Computed values

We ran r2SCAN on the (100) surface of CaFe2PAs [I4mm] (7.8 Å film) (remark: doubtful: it includes the strain energy of another functional's geometry) and found that its surface formation energy is 1.79 J m-2. When a two-dimensional crystal of PbSn2O3 [Pmmn] (2 layers) is calculated with rev-vdW-DF2, the cleaving energy is 0.42 J m-2. We ran PBEsol on the (11-20) surface of ordered AlAs0.5Sb0.5 [R3m] (6.3 Å film) and found that its avg. NN distance r_NN is 2.505 Å, its slab thickness d between the centres of the outermost atoms is 4.919 Å and its minimum nearest-neighbour distance is 2.432 Å. When SiTeS [I2_12_12_1] is calculated with PBE, the compression modulus is 18 GPa. We ran HSE06@PBE on GeSb2Se4 [R3m] (remark: doubtful: the step to a band edge, which was taken from another method's bands, may not hold here) and found that its calculated widest DOS gap near the Fermi level E_F is 0.361 eV and its calculated HOMO-LUMO energy gap ΔE_HL is 0.361 eV. We ran PBE on the (11-20) surface of 4H-zinc sulphide (9.6 Å film) and found that its avg. NN distance r_NN is 2.308 Å, its slab thickness d between the centres of the outermost atoms is 7.982 Å and its minimum nearest-neighbour distance is 2.261 Å. When Sb substituting for Zn in zinc gallate [I4_1/amd] (1 in 4) is calculated with PBEsol (remark: doubtful), the substitution energy E_sub is 3.97 eV. We ran PBE+D3(BJ) on a two-dimensional crystal of ordered InSe0.5S0.5 [R3m] (1 layer) and found that its cleaving energy is 0.30 J m-2. We ran LDA on a sheet of ReAg2Cl6 [R-3] (2 layers) and found that its EA is 5.88 eV. When Bi substituting for S (site 1 of 4) in gallium(II) sulfide [P6_3mc] (1 in 24) is calculated with PBEsol+D3(BJ) (remark: doubtful: the moment doesn't fit the electron count, so bands are partly filled on this k-mesh), the total spin moment per cell is 0.750 μB and the maximum site-projected spin moment is 0.153 μB. We ran r2SCAN on the (110) surface of chalcopyrite silver indium selenide [I-42d] (4.3 Å film) and found that its calculated bandgap energy is 2.23 eV. Experimentally, bulk AgInSe2 (chalcopyrite, I-42d) has a band gap of 1.24 eV. When ordered Cd0.5Hg0.5S0.5Te0.5 [Pmm2] is calculated with PW91 (remark: doubtful), the Hill-averaged shear modulus G_H is 11.77 GPa, the aggregate Young's modulus Y (VRH) is 32.24 GPa and the Poisson's ratio ν_H in the Hill approximation is 0.370. We ran PBEsol+D3 on a sheet of SbGaSe2Te [R3m] (2 layers) and found that its DOS at the Fermi level is 0.156 states/eV per atom. We ran LDA on the (100) surface of ordered TiSi0.5Ge1.5 [C2] (8.6 Å film) (remark: doubtful: it includes the strain energy of another functional's geometry) and found that its surface formation energy is 1.75 J m-2. We ran LDA on a two-dimensional crystal of ZrSnSe4 [P2/m] (3 layers) and found that its electronic density of states near the Fermi level (within about 0.2 eV) is 0.271 states/eV per atom. We ran PBEsol on the (10-10) surface of Bi2Se [P-3m1] (7.2 Å film) (remark: doubtful) and found that its electronic density of states near the Fermi level (within about 0.2 eV) is 0.378 states/eV per atom.